Simulation summary

At the ωB97M-V//r2SCAN+rVV10 level, the reaction [C6H6N]H* + Ru(EtCp)2 → [C6H6N]Ru(EtCp)* + EtCpH (Ru(EtCp)2 = bis(ethylcyclopentadienyl)ruthenium) at a full inhibitor layer of aniline (bound by aniline → aniline*; 0.9 per nm²) on amorphous Al2O3 with a surface F density of 7.2 nm⁻² (1.11 nm² cell) (remark: not checked against measurements; an unconfirmed saddle; one patch of a glass that a learned potential made; the slab has a lower form) shows a transition-state energy (relative to the separated reactants) of 1.25 eV and an activation barrier (from the adsorbed state) of 2.23 eV.
At the rev-vdW-DF2//r2SCAN+rVV10 level, the reaction HfCp(OMe)3 → Hf(C5H5)(OMe)2* + OMe* (HfCp(OMe)3 = (cyclopentadienyl)trimethoxohafnium) at a full inhibitor layer of aniline (bound by aniline → C6H6N* + ½ H2; 5.4 per nm²), less one molecule per cell, on clean Cu(111) surface (1.48 nm² cell) (remark: not checked against measurements; a structure isn't fully relaxed; from a constrained structure, not a true saddle) shows a transition-state energy (relative to the separated reactants) of 2.24 eV, an activation barrier (from the adsorbed state) of 2.74 eV and a shift of the transition-state energy by the inhibitor (inhibited less uninhibited surface, each at its best site) of 2.41 eV.
According to optB88-vdW//r2SCAN+rVV10, the reaction Mo(cht)(CO)3 → Mo(cht)(CO)2* + CO* (and then CO leaves to the gas; Mo(cht)(CO)3 = tricarbonyl(cycloheptatriene)molybdenum) at a full inhibitor layer of bis(dimethylamino)dimethylsilane (bound by SiMe2(NMe2)2 → SiC4H12N* + C2H6N*; 1.1 per nm²), less one molecule per cell, on clean TiN(100) (1.78 nm² cell) (remark: not checked against measurements; a spectator ligand has slipped on or left its metal) has a transition-state energy (relative to the separated reactants) of -1.46 eV, an activation barrier (from the adsorbed state) of 0.47 eV and a shift of the transition-state energy by the inhibitor (inhibited less uninhibited surface, each at its best site) of -0.61 eV.
At the HSE06-D3(BJ)//r2SCAN+rVV10 level, the reaction HfCl4 → HfCl3* + Cl* at a full inhibitor layer of aniline (bound by aniline + OH* → C6H6N* + H2O; 4.9 per nm²), less one molecule per cell, on (0001) facet of wurtzite-type ZnO bearing 5.6 bridging hydroxyl (OH) groups per square nanometer (1.44 nm² cell) (remark: not checked against measurements; from a constrained structure, not a true saddle; the polar slab has an unscreened field; the top may be a constrained point on the way into the layer) shows a transition-state energy (relative to the separated reactants) of 0.32 eV.
According to rev-vdW-DF2//r2SCAN+rVV10, the reaction O-[C3H9Si]* + SiH2I2 → O-SiH2I* + [C3H9Si]I at a full inhibitor layer of (dimethylamino)trimethylsilane (bound by SiMe3(NMe2) + H* → SiC3H9* + C2H7N; 2.8 per nm²) on amorphous SiO2 with 4.1 OH per nm² (1.45 nm² cell) (remark: not checked against measurements; one patch of a glass that a learned potential made; the slab has a lower form) has a transition-state energy (relative to the separated reactants) of 1.87 eV, an activation barrier (from the adsorbed state) of 2.26 eV, a reaction energy (from the separated reactants to the adsorbed products) of 0.13 eV and a reaction energy (from the separated reactants to the separated products) of 0.20 eV.
At the optB88-vdW//r2SCAN+rVV10 level, the reaction MoF6 → MoF5* + F* at a full inhibitor layer of butanal (bound by butanal → C4H7O* + ½ H2; 5.9 per nm²), less one molecule per cell, on bare Mo(110) (1.54 nm² cell) (remark: not checked against measurements; other bonds change too; the inhibitors move aside, over an unknown barrier; the top may be a constrained point on the way into the layer) shows a transition-state energy (relative to the separated reactants) of -1.24 eV and a shift of the transition-state energy by the inhibitor (inhibited less uninhibited surface, each at its best site) of 1.51 eV.
At the optB88-vdW//r2SCAN+rVV10 level, the reaction O-H* + HfCp(OMe)3 → O-Hf(OMe)3* + CpH (HfCp(OMe)3 = (cyclopentadienyl)trimethoxohafnium) on model ruthenium native oxide, disordered RuO2 on Ru(0001), OH density 3.8 per nm² (1.57 nm² cell) (remark: r2SCAN+rVV10 missed its lab check on barriers; its electronic state is in doubt; one patch of a glass that a learned potential made) shows a transition-state energy (relative to the separated reactants) of -1.00 eV.
At the HSE06-D3(BJ)//r2SCAN+rVV10 level, the reaction O-H* + Hf(NMe2)4 → O-Hf(NMe2)3* + HNMe2 (Hf(NMe2)4 = tetrakis(dimethylamido)hafnium) at a full inhibitor layer of 3-hexyne (bound by hexyne + H* → C6H11*; 2.8 per nm²) on wurtzite CoO(0001) with 5.7 bridging OH per nm² (a model of cobalt's native oxide) (1.40 nm² cell) (remark: not checked against measurements; from a constrained structure, not a true saddle) shows a transition-state energy (relative to the separated reactants) of 3.76 eV and an activation barrier (from the adsorbed state) of 4.36 eV.
According to rev-vdW-DF2//r2SCAN+rVV10, the reaction Ru(tmm)(CO)3 → Ru(tmm)(CO)2* + CO* (Ru(tmm)(CO)3 = tricarbonyl(trimethylenemethane)ruthenium) at a full inhibitor layer of phenol (bound by phenol → C6H5O* + ½ H2; 2.5 per nm²) on clean Ru(0001) surface (1.57 nm² cell) (remark: not checked against measurements; the inhibitors move aside, over an unknown barrier; the top may be a constrained point on the way into the layer) has a transition-state energy (relative to the separated reactants) of 0.98 eV and a shift of the transition-state energy by the inhibitor (inhibited less uninhibited surface, each at its best site) of 4.31 eV.
At the optB88-vdW//r2SCAN+rVV10 level, the reaction MoO2Cl2 → MoOCl2* + O* at a full inhibitor layer of butanethiol (bound by BuSH → C4H9S* + ½ H2; 6.1 per nm²), less one molecule per cell, on bare W(110) (1.48 nm² cell) (remark: not checked against measurements; the reference layer relaxed to a lower form; the top may be a constrained point on the way into the layer) shows a transition-state energy (relative to the separated reactants) of -0.80 eV and a shift of the transition-state energy by the inhibitor (inhibited less uninhibited surface, each at its best site) of 3.49 eV.
At the rev-vdW-DF2//r2SCAN+rVV10 level, the reaction Ru(tmm)(CO)3 → Ru(tmm)(CO)2* + CO (Ru(tmm)(CO)3 = tricarbonyl(trimethylenemethane)ruthenium) at a full inhibitor layer of aniline (bound by aniline + OH* → C6H6N* + H2O; 2.7 per nm²) on model native oxide of Mo: a-MoO3, 4.1 OH nm⁻² (1.46 nm² cell) (remark: not checked against measurements; from a constrained structure, not a true saddle; one patch of a glass that a learned potential made) shows a transition-state energy (relative to the separated reactants) of 1.07 eV, an activation barrier (from the adsorbed state) of 1.77 eV and a shift of the transition-state energy by the inhibitor (inhibited less uninhibited surface, each at its best site) of 0.21 eV.
At the r2SCAN+rVV10 level, the reaction Ru(tmm)(CO)2* + H2 → Ru(tmm)(CO)2(H2) (which leaves the surface) on amorphous HfO2 with 6.7 OH per nm², carrying the product of Ru(tmm)(CO)3 → Ru(tmm)(CO)2* + CO (1.19 nm² cell) (remark: not checked against measurements; one patch of a glass that a learned potential made; the reference surface relaxed to a lower form) shows a transition-state energy (relative to the separated reactants) of 0.57 eV, a reaction energy (from the separated reactants to the adsorbed products) of -0.02 eV, a reaction energy (from the separated reactants to the separated products) of 0.67 eV and a desorption energy of the gaseous product of 0.69 eV.
At the HSE06-D3(BJ)//r2SCAN+rVV10 level, the reaction MoCl5 → MoCl4* + Cl* at a full inhibitor layer of butanal (bound by butanal + H* → C4H9O*; 3.0 per nm²), less one molecule per cell, on hydroxylated monoclinic ZrO2(-111), with 4.5 bridging OH per nm² (1.33 nm² cell) (remark: not checked against measurements; an unconfirmed saddle; the true top may be higher) shows a transition-state energy (relative to the separated reactants) of -3.17 eV and a shift of the transition-state energy by the inhibitor (inhibited less uninhibited surface, each at its best site) of 0.25 eV.
At the rev-vdW-DF2//r2SCAN+rVV10 level, the reaction Ru(dmbd)(CO)3 → C9H9O3Ru* + H* (by C-H scission; Ru(dmbd)(CO)3 = tricarbonyl(2,3-dimethylbutadiene)ruthenium) on bare NiSi(010), in the setting Pnma, whose b is the shortest axis (1.13 nm² cell) (remark: r2SCAN+rVV10 missed its lab check on barriers; a lower path may exist; the slab has a lower form) shows a transition-state energy (relative to the separated reactants) of -0.46 eV.
According to HSE06-D3(BJ)//r2SCAN+rVV10 with a CCSD(T) cluster correction, the reaction O-H* + MoCl5 → O-MoCl4* + HCl on Si(100)(2×1) saturated with one OH/H pair per dimer (all OH on one side of the row) (1.18 nm² cell) (remark: r2SCAN+rVV10 missed its lab check on barriers; other bonds change too) has a transition-state energy (relative to the separated reactants) of -1.12 eV.
According to r2SCAN+rVV10, the reaction Si-H* + Hf(NEtMe)4 → Si-Hf(NEtMe)3* + HNEtMe (Hf(NEtMe)4 = tetrakis(ethylmethylamido)hafnium) on H-covered Si0.5Ge0.5(100)-(2×1) in which both atoms of every dimer carry one H each (1.22 nm² cell) (remark: this method missed its lab check on barriers; one random arrangement of the alloy) has a transition-state energy (relative to the separated reactants) of -0.27 eV.
At the optB88-vdW//r2SCAN+rVV10 level, the reaction [C9H21NO3Si]H* + Hf(NMe2)4 → [C9H21NO3Si]Hf(NMe2)3* + HNMe2 (Hf(NMe2)4 = tetrakis(dimethylamido)hafnium) at a full inhibitor layer of (3-aminopropyl)triethoxysilane (bound by APTES → SiC9H22NO3* + H*; 1.7 per nm²), less one molecule per cell, on amorphous Si3N4 with 4.3 NH2 and 4.3 NH per nm² (1.16 nm² cell) (remark: not checked against measurements; its edge-sharing tetrahedra may be unusually reactive; one patch of a glass that a learned potential made; the slab has a lower form) shows a transition-state energy (relative to the separated reactants) of 0.32 eV, an activation barrier (from the adsorbed state) of 1.54 eV, a reaction energy (from the separated reactants to the adsorbed products) of -0.30 eV and a reaction energy (from the separated reactants to the separated products) of -0.48 eV.
At the rev-vdW-DF2//r2SCAN+rVV10 level, the reaction Ta(NMe2)5 → Ta(NMe2)4* + NMe2* (Ta(NMe2)5 = pentakis(dimethylamido)tantalum) at a full inhibitor layer of bis(dimethylamino)dimethylsilane (bound by SiMe2(NMe2)2 → SiC4H12N* + C2H6N*; 1.3 per nm²), less one molecule per cell, on clean c-TaN(100), distorted (1.54 nm² cell) (remark: not checked against measurements; from a constrained structure, not a true saddle; its electronic state is in doubt; the ideal slab's distortion is peculiar to this cell) shows a transition-state energy (relative to the separated reactants) of -1.36 eV, an activation barrier (from the adsorbed state) of 0.04 eV and a shift of the transition-state energy by the inhibitor (inhibited less uninhibited surface, each at its best site) of 0.65 eV.
At the r2SCAN+rVV10 level, the reaction CoCp2 → C10H9Co* + H* (by C-H scission; CoCp2 = bis(cyclopentadienyl)cobalt) at a full inhibitor layer of butanethiol (bound by BuSH → C4H9S* + ½ H2; 6.1 per nm²) on clean Co(0001) surface (1.47 nm² cell) (remark: not checked against measurements; a surface atom is drawn up, over an unknown barrier; from a constrained structure, not a true saddle; its electronic state is in doubt) shows a transition-state energy (relative to the separated reactants) of 5.23 eV, an activation barrier (from the adsorbed state) of 5.58 eV and a shift of the transition-state energy by the inhibitor (inhibited less uninhibited surface, each at its best site) of 6.23 eV.
According to HSE06-D3(BJ)//r2SCAN+rVV10, the reaction [C4H9S]* + Ru(tmm)(CO)3 → [C4H9S]Ru(tmm)(CO)2* + CO (Ru(tmm)(CO)3 = tricarbonyl(trimethylenemethane)ruthenium) at a full inhibitor layer of butanethiol (bound by BuSH + OH* → C4H9S* + H2O; 5.8 per nm²), less one molecule per cell, on hexagonal-phase La2O3(0001) hydroxylated to 10.0 OH groups/nm² (1.20 nm² cell) (remark: not checked against measurements; a higher saddle may lie on the way; a spectator ligand has slipped on or left its metal; an unconfirmed saddle; other bonds change too; the slab has a lower form; the surface has many forms, and lower ones may exist) has a transition-state energy (relative to the separated reactants) of 2.75 eV and an activation barrier (from the adsorbed state) of 3.38 eV.
According to optB88-vdW//r2SCAN+rVV10, the reaction Ru(dmbd)(CO)3 → Ru(dmbd)(CO)2* + CO* (Ru(dmbd)(CO)3 = tricarbonyl(2,3-dimethylbutadiene)ruthenium) on clean NiAl(110) (0.92 nm² cell) (remark: r2SCAN+rVV10 missed its lab check on barriers; a higher saddle may lie on the way) has a transition-state energy (relative to the separated reactants) of -1.16 eV.